DFT results

Co₂Cl₅ (C2/m) by r2SCAN+U+rVV10 (remark: the magnetic order is undecided) => total magnetic moment per atom 0.00 μB/atom